According to HSE06+D3(BJ), a two-dimensional (2D) nanosheet of TiSnS$_3$Se (space group Cm) (1 ML) has a calculated VBM–CBM gap of 0.5 eV.